First-principles data

Within r²SCAN+rVV10, the (112) surface of Cu2AuAsS4 (I-42m) is found to have a γ_surf of 0.4 J m-2.